Simulation summary

optB88-vdW//rev-vdW-DF2 run on loss of one O atom from adsorbed MoOCl₄ to the Mo(110) surface, leaving MoCl₄* and O*, at a CH₃ precoverage of 7.1 per nm², cell cross-section 1.12 nm^2 (remark: the same calculation in rev-vdW-DF2 missed its lab check on clean surfaces' barriers; the barrier may be too high, as the path starts above the reactants' lowest state; the layer rearranges into a higher form than its reference, and a lower one may exist) finished: saddle-point energy with respect to the gaseous reactant = -2.14 eV, E_TS(covered) − E_TS(clean), both relative to the gas phase = 3.72 eV
one-shot HSE06 on r2SCAN+rVV10 orbitals and geometries run on a free-standing (011) film of 8 cation layers cut from polar orthorhombic (Pca21) Hf0.5Zr0.5O2, polar axis c, Hf and Zr in alternate planes, with 1 H2O taken up on each face and 1 × (H⁺ taken off on the positive face and H⁺ added on the negative face) per 37 Å² cell (remark: not checked against measurements; sensitive to the arrangement of H; the k-mesh can miss a band edge) finished: ionisation potential at the positive polar surface = 7.78 eV, IP on the negative side of the polarization = 7.52 eV, electron affinity E_vac − E_C on the side with positive bound polarization charge = 2.34 eV, E_vac − E_CBM at the negative polar face = 2.08 eV, theoretical energy band gap (counting any surface states) = 5.4 eV
RPBE + dilute-defect thermodynamics run on LuAl₂ [Fd3̄m, #227], Lu self-interstitial (Luᵢ), non-split, open-site interstitial, lowest E_f of those found (remark: not checked against measurements) finished: apparent activation energy of defect formation at 300 °C in the perfectly stoichiometric compound = 6.05 eV, apparent activation energy of defect formation at 300 °C for a 0.2 at.% Al excess = 7.02 eV, apparent activation energy of defect formation at 300 °C for a 0.2 at.% Lu excess = 5.07 eV
r2SCAN + T-matrix and Boltzmann transport run on zinc-blende Ge₀.₅Si₀.₅ [F4̄3m, #216], Ru replacing Ge (Ru_Ge), ordered structure, neutral charge state, defect concentration 1×10²⁰ cm⁻³ (remark: this method missed its lab check; the real, disordered material conducts heat much less well) finished: κ_lat at room temperature with the defects modeled as pure mass disorder = 102 W/m·K, lattice thermal conductivity at room temperature with defect scattering from force-constant changes only = 97.5 W/m·K
rev-vdW-DF2//r2SCAN+rVV10 run on bare W(110), reaction MoCl5 → MoCl4* + Cl* at a full inhibitor layer of 2,2,6,6-tetramethyl-3,5-heptanedione (enol) (bound by Hthd → C11H19O2* + ½ H2; 1.3 per nm²), 1.48 nm² cell (remark: not checked against measurements; from a constrained structure, not a true saddle) finished: transition-state energy relative to the separated reactants = -3.57 eV, inhibitor-induced shift in transition-state energy (inhibited minus uninhibited surface, each at its best site) = 2.57 eV
HISS run on N on O's site in amorphous In-Ga-Zn oxide (In:Ga:Zn = 2:1:3), at an O site originally bonded to Ga at 1.87 Å, Zn at 1.97 Å, Zn at 2.02 Å, Zn at 2.20 Å (remark: a learned potential made the glass; not checked against measurements, and a related check on crystals missed; one site in one model) finished: (+/-) charge transition level below the CBM = 1.19 eV, (+/-) charge transition level above the VBM = 1.96 eV
HSE06 run on self-trapped holes (a peroxide at charge +2) in amorphous In2O3, on atoms within a few Å of an O site at the top of the valence band, originally bonded to In at 2.14 Å, In at 2.21 Å, In at 2.31 Å, In at 2.31 Å (remark: a learned potential made the glass; not checked against measurements, and a related check on crystals missed; a single hole may be bound too weakly; one site in one model) finished: correlation energy U = -0.37 eV
r²SCAN run on amorphous In-Ga-Zn oxide (In:Ga:Zn = 2:3:1), O atom (bonded to 1 In and 2 Ga; 2.83 Å from the defect) at an O vacancy holding one H (charge +1; as H on metal; the missing O was bonded to 1 In and 2 Ga; nearest metals Ga at 1.7 Å, In at 2.0 Å, Ga at 2.8 Å, Ga at 2.9 Å and Ga at 3.3 Å) (remark: such values missed their lab check; a learned potential made the glass) finished: C_Q (e²qQ/h) of ¹⁷O = -6.29 MHz, EFG asymmetry parameter η = 0.83
LAK on r2SCAN geometries run on Ga-Zn-O in the amorphous phase (Ga:Zn at. ratio 5:1), Ga atom (bonded to 4 O; 2.39 Å from the defect) at an O vacancy (charge +2; the missing O was bonded to 3 Ga and 1 Zn; nearest metals Ga at 1.9 Å, Zn at 2.4 Å, Ga at 2.4 Å, Ga at 2.5 Å and Ga at 3.2 Å) (remark: such values missed their lab check; a learned potential made the glass) finished: ⁷¹Ga C_Q = -13.4 MHz
r²SCAN run on amorphous 1:3:6 indium-gallium-zinc oxide, In atom (with a share of the trapped electrons; neighbours O at 2.17, 2.17, 2.18 and 2.35 Å; nearest metal Zn at 2.91 Å; 5.68 Å from the defect) at interstitial H (charge -1; as a hydroxyl; nearest metals Ga at 2.3 Å, Zn at 2.4 Å, Zn at 2.7 Å, Zn at 2.8 Å and In at 3.0 Å) (remark: not checked against measurements; a learned potential made the glass; metals trap two of the electrons, and in HSE06 such forms are almost never as stable as charge +1; without the cell's charged background, about 0.2 eV higher per unit of positive charge; with the core hole its sign may differ) finished: initial-state In 1s core-level binding energy shift relative to the In average in the defect-free film = 0.08 eV, initial-state contribution to the In 1s binding energy shift, referenced to the same atom with no defect present = -0.37 eV
binary-encounter-Bethe (BEB) theory on Hartree-Fock orbitals with an ωB97M-V threshold run on gaseous Zn(OtBu)2, name: bis(tert-butoxo)zinc (remark: not checked against measurements) finished: σ_max (total electron-impact ionization) = 26.2 Å², electron ionization (EI) cross-section peak energy = 82 eV
r²SCAN run on amorphous 4:1:1 indium-gallium-zinc oxide, O atom (bonded to 2 In, 1 Ga and 1 Zn; 2.98 Å from the defect) at interstitial H (charge -1; as H on metal; nearest metals Zn at 1.6 Å, In at 1.8 Å, In at 3.0 Å, Ga at 3.2 Å and In at 3.2 Å) (remark: such values missed their lab check; a learned potential made the glass; usually not the lowest form at this charge) finished: C_Q (e²qQ/h) of ¹⁷O = -2.18 MHz, EFG asymmetry parameter η = 0.18
PBEsol run on Σ33 [11̄0](441) symmetrical tilt grain boundary in face-centered cubic rhodium (remark: not checked against measurements; a lower structure may exist; the cut leaves faces that lie above the crystal's plain ones; may depend on the cell's size) finished: separation work = 4.56 J/m2
PBEsol run on wurtzite Al₀.₇₅Sc₀.₂₅N with 4.17% Ca and 4.17% Si on the cation sublattice, fully relaxed Al₃₂Sc₁₂Si₂Ca₂N₄₈ supercell, one special quasi-random structure (remark: not checked against measurements) finished: cell length a = 3.245 Å, c-axis lattice constant = 5.009 Å
r²SCAN run on H_i defect in amorphous In-Zn oxide, cation ratio In:Zn = 1:2, model 1 (156 atoms/cell) (remark: a learned potential made the glass; the activation energy is too high, to judge by measurements) finished: activation energy for long-range migration out of the deepest trap site, charge +1 = 1.19 eV
B2GP-PLYP-D3(BJ)//ωB97X-D3(BJ) run on gaseous Fe(CO)3(SMe2), name: tricarbonyl(dimethyl sulfide)iron (remark: not checked against measurements; a ground state's spin is unsure; spin-contaminated) finished: ionization energy without geometry relaxation = 6.90 eV, adiabatic IP = 6.24 eV, vertical first electron affinity = 0.27 eV, electron affinity E(optimized neutral) − E(optimized anion) = 1.19 eV
LDA run on Sr-deficient perovskite SrHfO₃ with 1 Sr-site vacancy and 1 Sr-site Hf per 8 f.u., lowest arrangement found, stress-free, space group Pmm2, pseudocubic axes a ≤ b ≤ c (remark: not checked against measurements; includes local shifts around the defects) finished: mean polar displacement Δ_Hf along a = 0.000 Å, average polar displacement of Hf along b = 0.000 Å, average Hf polar off-centering along c = 0.093 Å, formal-charge ionic polarization = 11.5 μC/cm²
ωB97M-V//ωB97X-D3(BJ) run on gas-phase dissociation InF3(CO)⁺ (rearranged) → InF3 + CO⁺ (remark: not checked against measurements) finished: ΔE_diss(0 K) = 2.99 eV
PBEsol run on TiN [Fm-3m], in compression along [100], other stresses relaxed finished: true stress in compression at 0.8% strain = 5.14 GPa, true stress in compression at 2% strain = 13.6 GPa, true stress in compression at 4% strain = 30.1 GPa, true stress in compression at 6% strain = 50.7 GPa, true stress in compression at 8% strain = 75.7 GPa, true stress in compression at 10% strain = 105.3 GPa
r2SCAN+rVV10 run on α-cristobalite SiO2(101) with 4.9 F per nm², etch step (*O)SiF3 + CF2(g) → SiF3-CF2-*O (CF2 inserting into the Si-O back bond; once the site has reacted with 2 HF), 1.63 nm² cell finished: HOMO level of the slab before the etch step (E_vac = 0) = -9.17 eV, pre-reaction lowest unoccupied energy level of the slab with respect to vacuum = -2.26 eV, change in surface-normal dipole per cell at the TS vs. the pre-reaction surface (outward positive) = 0.16 e Å
r2SCAN ΔSCF run on amorphous 1:1:2 indium-gallium-zinc oxide, Zn atom (neighbours O at 1.93, 1.93 and 2.06 Å; H at 1.71 Å; nearest metal Zn at 2.97 Å; 1.71 Å from the defect) at interstitial H (charge -1; as H on metal; nearest metals Zn at 1.7 Å, In at 1.9 Å, Zn at 3.2 Å, Ga at 3.3 Å and Ga at 3.3 Å) (remark: not checked against measurements; a learned potential made the glass; usually not the lowest form at this charge; without the cell's charged background, about 0.2 eV higher per unit of positive charge) finished: Zn 2p chemical shift in binding energy, referenced to the average of all Zn sites in the defect-free film = -0.07 eV
transition-state theory with Eckart tunneling on PW6B95-D3(BJ)//ωB97X-D3(BJ) run on ligand-exchange pathway from NbBr₅ + Al(CH₃)₃ to Nb(CH₃)Br₄ + Al(CH₃)₂Br in the gas phase (remark: not checked against measurements; one step's saddle wasn't found in DFT; overstated, as the saddle lies below the reactants) finished: base-10 logarithm of the limiting high-pressure rate constant k_∞ in cm³ molecule⁻¹ s⁻¹ at 100 °C = -9.6, base-10 logarithm of the limiting high-pressure rate constant k_∞ in cm³ molecule⁻¹ s⁻¹ at 200 °C = -9.7, base-10 logarithm of the limiting high-pressure rate constant k_∞ in cm³ molecule⁻¹ s⁻¹ at 300 °C = -10.4, base-10 logarithm of the limiting high-pressure rate constant k_∞ in cm³ molecule⁻¹ s⁻¹ at 400 °C = -11.0
optB88-vdW//rev-vdW-DF2 run on reaction CpH* → (Cp)* + H* on Al-terminated γ-TiAl(110) (remark: not checked against measurements) finished: Δ_rE for separately adsorbed species = -0.59 eV
HSE06 run on Ga vacancy near the interface of Al2O3 on GaN(0001), 4.2 Å deep in GaN from interface 2, the N-polar (0001̄) face of GaN in contact with Al₂O₃, 4-fold N coordinated (remark: one site in one model) finished: integrated spin density in charge state 0 = 3 μB, smallest N-N interatomic distance across the vacant site (charge state 0) = 3.36 Å, largest local magnetic moment by Hirshfeld analysis, on N, charge state 0 = 0.72 μB